Computed values

clean wurtzite ZnO(10-10), surface Zn atom (bonded to 2 O, and to N of the adsorbate; 0.2 Å above the adsorbate-free surface's top heavy atom) beside the adsorbed product of the step Hf(NMe2)4 → Hf(NMe2)3* + NMe2*, coverage 0.75 per nm² | r²SCAN+rVV10 (remark: the product may have lower forms) | shortest Zn–O bond 1.94 Å | largest bond length d(Zn–O) 2.00 Å | interatomic distance of the Zn-N bond (substrate to adsorbate) 1.91 Å
pristine surface of amorphous InGaZnO4, surface Zn atom (bonded to 3 O, and to N of the adsorbate; 1.5 Å below the adsorbate-free surface's top heavy atom) beside intact adsorbed SiH3(NMe2), coverage 0.86 per nm² | r²SCAN+rVV10 (remark: one small patch, and a learned potential made the glass; at best metastable, as a reacted form is lower) | shortest Zn–O bond 1.96 Å | largest bond length d(Zn–O) 2.05 Å | interatomic distance of the Zn-N bond (substrate to adsorbate) 2.00 Å